{"compound": "hydroxylated α-Al2O3(0001) surface with 15.3 bridging OH groups per nm²", "system": "O atom (in a molecule with no bond to the surface; bonded to C; accepting 2 H bonds from O) of intact adsorbed acetic acid, coverage 0.73 per nm²", "method": "r2SCAN on r2SCAN+rVV10 geometries", "Bader charge of O (ground state) [e]": -1.24, "Bader charge of O (with the core hole, counting its charge) [e]": -0.70, "adsorbate's gain of Bader electrons with the core hole (which overstates the charge transfer)": 0.10}
{"compound": "GaAs", "system": "V_Ga–Si_Ga, in the lowest form on its migration path", "method": "HSE06 hybrid DFT", "remark": "the same calculation in r2SCAN missed its lab check", "lowest principal value of the elastic dipole (positive if it expands the crystal) (charge -2, Fermi level at the valence band top) [eV]": -9.3, "middle principal value of the elastic dipole (positive if it expands the crystal) (charge -2, Fermi level at the valence band top) [eV]": -8.9, "highest principal value of the elastic dipole (positive if it expands the crystal) (charge -2, Fermi level at the valence band top) [eV]": -7.7}
{"compound": "amorphous In-Ga-Zn oxide (In:Ga:Zn = 2:1:1)", "system": "Ga atom (bonded to 4 O; 2.90 Å from the defect) at interstitial H (charge -1; as a hydroxyl; nearest metals Zn at 2.4 Å, Ga at 2.9 Å, In at 2.9 Å, In at 2.9 Å and In at 3.0 Å)", "method": "r2SCAN meta-GGA", "remark": "not checked against measurements; a learned potential made the glass; it may ionize in a larger cell; metals trap two of the electrons, and in HSE06 such forms are almost never as stable as charge +1; without the cell's charged background, about 0.2 eV higher per unit of positive charge; with the core hole its sign may differ", "initial-state Ga 1s binding-energy shift (relative to its element's mean in the defect-free film) [eV]": -0.20, "initial-state Ga 1s binding-energy shift (relative to the same atom without the defect) [eV]": -0.06}
{"compound": "amorphous In-Ga-Zn-O (In:Ga:Zn = 3:1:2)", "system": "O atom (bonded to 3 In and 1 Zn; 3.78 Å from the defect) at an O vacancy (charge 0; the missing O was bonded to 4 In; nearest metals In at 1.7 Å, In at 2.1 Å, In at 2.2 Å, In at 2.4 Å and Ga at 3.4 Å)", "method": "r2SCAN meta-GGA", "remark": "not checked against measurements; a learned potential made the glass; includes a lasting rearrangement of the glass; with the core hole its sign may differ", "initial-state O 1s binding-energy shift (relative to its element's mean in the defect-free film) [eV]": -0.10, "initial-state O 1s binding-energy shift (relative to the same atom without the defect) [eV]": -0.12}
{"compound": "pristine (001) facet of monoclinic-phase HfO2", "system": "ordered monolayer of the alcohol C4H10O (R-OH → RO* + H*, R = butyl, H* on a surface anion), 3.79 molecules per nm², 1 per cell", "method": "rev-vdW-DF2", "remark": "not checked against measurements", "reaction energy per molecule (from the uncoated surface and the gas, negative if favourable) [eV]": -2.37, "reaction energy per area (from the uncoated surface and the gas, negative if favourable) [eV/nm²]": -9.0}
{"compound": "amorphous Si3N4 with 4.3×10¹⁴ cm⁻² NH2 and 4.3×10¹⁴ cm⁻² NH", "system": "MoCl5 adsorbed on a full inhibitor layer of acetylacetone (enol) (bound by Hacac + NH2* → C5H7O2* + NH3; 3.4 per nm²), less one molecule per cell,, 1.16 nm² cell, gas at 10 Pa", "method": "transition-state theory on HSE06-D3(BJ)//r2SCAN+rVV10", "remark": "not checked against measurements; one patch of a glass that a learned potential made; the slab has a lower form; with estimated vibrations", "log10 of the equilibrium fractional coverage by the intact molecule, ignoring reactions (400 °C)": -4.7}
{"compound": "AlN(0001), with NH2 on three in four of the top Al atoms and NH3 on the rest", "system": "surface N atom (bonded to 2 H, and to Si of the adsorbate; donating an H bond to N; 2.8 Å above the adsorbate-free surface's top heavy atom) beside reacted Si2Cl6 (split into Cl5H2NSi2 (with NH2 from the slab, with no bond to the surface) and Cl (on Al)), coverage 1.00 per nm²", "method": "r2SCAN on r2SCAN+rVV10 geometries", "remark": "the slab has an unscreened polarization field; other products may be lower", "Bader charge of N (ground state) [e]": -1.72, "Bader charge of N (with the core hole, counting its charge) [e]": -1.46}
{"compound": "B_Al–Sc_Al complex at a (11-20)-oriented 180° domain wall in wurtzite-phase AlN", "system": "the armchair inversion boundary, charge 0, defect at (0.333, 0.667, 0) and (-0.333, 0.333, -0.5) of the non-polar parent's cell, one defect per 107 Å² of wall", "method": "HSE06 on r2SCAN+rVV10 geometries", "remark": "not checked against measurements", "binding energy to the wall (positive if they attract) [eV]": 0.106, "size of its energy difference between the two domains [eV]": 0.092}
{"compound": "gas-phase ion-pair formation e⁻ + Rh(Me-amd)(C2H4) → Rh(Me-amd)⁻ + C2H4⁺ + e⁻", "system": "Me-amd: N,N'-dimethylacetamidinato", "method": "PBE0-D3(BJ)//ωB97X-D3(BJ)", "remark": "not checked against measurements; a ground state's spin is unsure", "thermochemical threshold energy at 0 K [eV]": 11.85}
{"compound": "solid Ru(C11H19Si)2 (C11H19Si has SMILES CC(C)(C)[Si](C)(C)[c-]1cccc1)", "system": "molecular crystal, space group Pbcn, 4 formula units per primitive cell, hypothetical packing copied from the Fe analogue", "method": "PBE0-D4//rev-vdW-DF2", "remark": "the same calculation in rev-vdW-DF2 missed its lab check on differences between like compounds", "static sublimation energy (no vibrations) [kJ/mol]": 113.6, "sublimation enthalpy at 298 K (estimated as the static energy minus 2RT) [kJ/mol]": 108.6, "D4 dispersion part of the static sublimation energy [kJ/mol]": 136.5}
{"compound": "C", "space_group": "Fd-3m", "system": "Sc on C's site at the coherent twin boundary on (111), charge -1", "method": "PBEsol on r2SCAN geometries", "remark": "not checked against measurements", "segregation energy (on the site nearest the fault plane, negative if bound) [eV]": -0.138, "segregation energy (on the lowest site near the fault, negative if bound) [eV]": -0.742}
{"compound": "the aqueous cleavage of the Si-Si bond of Si(SiH3)2(OH)-SiH3 (a cluster model of silicon) by HF with H3O⁺", "system": "3 further explicit waters, etchant at 1 mol/L, its parts already together, associative path", "method": "PBE0-D3(BJ)/SMD//B3LYP-D4", "remark": "this method missed its lab check; a structure keeps a stray imaginary mode", "Gibbs energy of the product complex relative to the separated reactants (25 °C) [kJ/mol]": -63.6}
{"compound": "polar orthorhombic (Pca21) Hf0.5Zr0.5O2 with Zn on 3.12% of the cation sites and compensating vacancies on 1.56% of the O sites", "system": "stress-free, one quasi-random Zr16Hf15ZnO63 cell", "method": "r2SCAN+rVV10", "remark": "not checked against measurements", "Hill bulk modulus [GPa]": 211, "Hill shear modulus [GPa]": 106}
{"compound": "indium gallium oxide (amorphous, 3 In per 1 Ga)", "system": "O atom (bonded to 4 In; 3.90 Å from the defect) at interstitial H (charge -1; as a hydroxyl; nearest metals In at 2.6 Å, In at 2.6 Å, In at 2.7 Å, Ga at 2.8 Å and Ga at 2.9 Å)", "method": "LAK on r2SCAN geometries", "remark": "such values missed their lab check; a learned potential made the glass; it may ionize in a larger cell; metals trap two of the electrons, and in HSE06 such forms are almost never as stable as charge +1", "quadrupole coupling C_Q of ¹⁷O [MHz]": -2.81}
{"compound": "reaction iPr-dad* → CH3CH(CH2)NCHCHNCH(CH3)CH3* + H* on Ni-terminated δ-Ni2Si(100) (axes b < a < c)", "system": "iPr-dad: 1,4-diisopropyl-1,4-diazabutadiene", "method": "rev-vdW-DF2", "C-H distance in the transition state (breaking bond) [Å]": 1.66, "magnitude of the transition state's imaginary frequency (rigid slab) [cm-1]": 637, "net Bader charge on the adsorbate in the transition state [e]": -1.08, "zero-point correction to the forward barrier [eV]": -0.13}
{"compound": "initially bare Ir(111), after adsorbing 3.9 S per nm²", "system": "0.76 nm² cell", "method": "r2SCAN+rVV10", "remark": "this method missed its lab check on level shifts", "work function [eV]": 5.24, "change in work function from the unmodified surface [eV]": -0.41}
{"compound": "YPt2Si2", "space_group": "I4/mmm", "system": "r2SCAN structure", "method": "r2SCAN + SOC", "ballistic conductance per area (across the (001) plane) [×10¹⁵ S/m²]": 0.666, "ballistic conductance per area (across the (100) plane) [×10¹⁵ S/m²]": 0.568, "ballistic conductance per area (across the (110) plane) [×10¹⁵ S/m²]": 0.568, "ballistic conductance per area (across the (101) plane) [×10¹⁵ S/m²]": 0.601, "ballistic conductance per area (across the (111) plane) [×10¹⁵ S/m²]": 0.586}
{"compound": "gas-phase reaction HfCpCl3 + Si(CH3)(OSiH3)3 → Hf(CH3)CpCl2 + SiCl(OSiH3)3", "system": "second reactant: a molecular model of a methyl; surface modeled: a low-k organosilicate", "method": "r2SCAN-D4//ωB97X-D3(BJ)", "remark": "not checked against measurements; another of the model's groups binds in the highest saddle, which may lie too low", "activation enthalpy at 298 K (from separated reactants, singlet path) [kJ/mol]": 162.8}
{"compound": "Si(001)-(2×1) surface terminated with hydrogen except at the reaction site", "system": "band of the Ge-H stretch of GeH2 bonded to two Si (the higher in wavenumber of 2 such; one mode per cell) at the reacting site before the step Cl* + H* → HCl(g) (with both atoms from the first of two neighbouring top atoms that aren't dimerised (SiH-Cl and GeH-H); each site atom also has an outer H), 2.4 nm² cell", "method": "DFT (PBEsol)", "mean length of the stretching bonds [Å]": 1.537}
{"compound": "the gas-phase reaction BCl3 + HF → BFCl2 + HCl", "method": "CCSD(T)//PBE0-D3(BJ)", "remark": "not checked against measurements; the barrier from the reactants' complex may be much higher", "activation enthalpy at 298 K (one step, from separated reactants) [kJ/mol]": 69.2}
{"compound": "amorphous InGaZnO4 (6.9 OH/nm²)", "system": "etch step *In + *OH + HF(g) + HF(g) → *In-F + HF(g) + H2O(g) (HF turning OH into H2O, with a second HF as the proton's relay, with its F going to In), 1.16 nm² cell", "method": "rev-vdW-DF2//r2SCAN+rVV10", "remark": "not checked against measurements; one patch of a glass that a learned potential made; the surface is metastable, as it has a lower form", "co-adsorption energy of both molecules before reaction (negative if bound) [eV]": -1.52, "reaction energy (from the separated reactants to the separated products) [eV]": -0.46, "reaction energy (from the separated reactants to the adsorbed products, before desorption) [eV]": -1.75, "desorption energy of both gaseous products [eV]": 1.29}
{"compound": "BCl2 → BCl + Cl (gas phase)", "method": "r2SCAN-D4//ωB97X-D3(BJ)", "remark": "not checked against measurements", "bond dissociation energy at 0 K [eV]": 3.90}
{"compound": "OH-terminated amorphous TiO2 (4.1 OH nm⁻²)", "system": "reaction MoOF4 → MoOF3* + F*, 1.46 nm² cell", "method": "ωB97M-V//r2SCAN+rVV10", "remark": "r2SCAN+rVV10 missed its lab check on barriers; a lower path may exist; one patch of a glass that a learned potential made", "activation barrier (from the adsorbed state) [eV]": 0.73, "transition-state energy (relative to the separated reactants) [eV]": -0.71}
{"compound": "[Al(SO4)2(H2O)4]⁻ anion in water", "system": "octahedral, singlet, ligand bound by 2 sulfuryl O; ligand, in any protonation state: sulfate", "method": "B3LYP-D4/C-PCM with 12 explicit outer waters", "mean bond length from Al to the ligand's sulfuryl O [Å]": 1.888, "mean bond length from Al to water [Å]": 1.919, "number of hydrogen bonds donated to the outer waters": 4, "number of hydrogen bonds accepted from the outer waters": 7}
{"compound": "W", "space_group": "Im-3m", "system": "Ag on W's site at the 1/2⟨111⟩ edge dislocation, Burgers vector 1/2⟨111⟩, line along ⟨112⟩, glide plane (110), one defect per 7.7 Å of line", "method": "r2SCAN on PBEsol geometries", "remark": "this method missed its lab check", "binding energy to the dislocation (positive if they attract) [eV]": 1.39}
{"compound": "amorphous In-Ga-Zn-O (In:Ga:Zn = 2:1:2)", "system": "O atom (bonded to 3 In and 1 Ga; 3.69 Å from the defect) at interstitial H (charge +1; as a hydroxyl; nearest metals In at 2.6 Å, Zn at 2.7 Å, In at 2.7 Å, In at 2.7 Å and In at 2.8 Å)", "method": "LAK on r2SCAN geometries", "remark": "such values missed their lab check; a learned potential made the glass", "quadrupole coupling C_Q of ¹⁷O [MHz]": 3.50}
{"compound": "gas-phase dissociative ionization e⁻ + SeMe(CF3) → SeMe⁺ + CF3 + 2 e⁻", "method": "ωB97M-V//ωB97X-D3(BJ)", "remark": "not checked against measurements", "thermochemical threshold energy at 0 K [eV]": 11.63}
{"compound": "MoSi2", "space_group": "I4/mmm", "system": "substrate-free layer, 1.17 nm thick, parallel to the (001) plane, 9 atomic layers, both faces Si-terminated and cut 1.29 Å above the next Mo layer, with 9.7 O atoms/nm² adsorbed in an ordered layer on the top face, 300 K, current along [010], by projection on atomic spheres", "method": "r2SCAN meta-GGA", "remark": "partly reconstructed from the ideal cut", "share of the ballistic conductance (layer 6 from the top, Si) [%]": 1.0, "share of the ballistic conductance (layer 7 from the top, Si) [%]": 0.7, "share of the ballistic conductance (layer 8 from the top, Mo) [%]": 28.2, "share of the ballistic conductance (layer 9 from the top, Si) [%]": 9.2}
{"compound": "polar orthorhombic (Pca21) ZrO2 with Ba on 3.12% of the cation sites and Ta on 6.25% of the cation sites", "system": "stress-free, one quasi-random Zr29Ta2BaO64 cell, single domain, axis 1 the long one and 3 along the polarization as counted from fluorite", "method": "r2SCAN+rVV10", "remark": "not checked against measurements", "piezoelectric constant d33 [pm/V]": -3.0, "piezoelectric constant d31 [pm/V]": -3.7, "piezoelectric constant d32 [pm/V]": -2.9, "piezoelectric constant d15 [pm/V]": -2.8, "piezoelectric constant d24 [pm/V]": 9.9, "piezoelectric constant d33,f of a clamped film (along c) [pm/V]": -5.16}
{"compound": "reaction Ru(C2H5)Cp(CO)2* → Ru(C2H4)Cp(CO)2* + H* on Ru(0001) precovered with 7.5 NH per nm²", "system": "1.59 nm² cell", "method": "harmonic transition-state theory on optB88-vdW//rev-vdW-DF2", "remark": "the same calculation in rev-vdW-DF2 missed its lab check on clean surfaces' barriers; may be too fast, as any rise to the separated fragments isn't counted", "log10 of the forward rate constant in s⁻¹ (200 °C)": 1.7, "log10 of the forward rate constant in s⁻¹ (300 °C)": 3.5, "log10 of the forward rate constant in s⁻¹ (400 °C)": 4.7, "log10 of the reaction probability per collision from the gas (300 °C, if the layer doesn't block it)": -0.6}
{"compound": "MoCl4 adsorbed on Mo/N-terminated β-Mo2N(001)", "method": "rev-vdW-DF2", "shortest bond from adsorbate Mo to surface Mo [Å]": 2.22, "shortest bond from adsorbate Cl to surface Mo [Å]": 2.51, "Mo-Cl bond length within the adsorbate [Å]": 2.48}
{"compound": "Zn/Ti co-substituted wurtzite AlN with cation-site fractions of 8.33% Zn and 8.33% Ti", "system": "(0001) film at +2% biaxial strain, one quasi-random Al40Zn4Ti4N48 cell, single domain", "method": "r2SCAN+rVV10", "clamped-ion piezoelectric constant e33 [C/m²]": -0.45, "internal-strain part of the piezoelectric constant e33 [C/m²]": 2.69, "clamped-ion elastic constant C33 [GPa]": 410}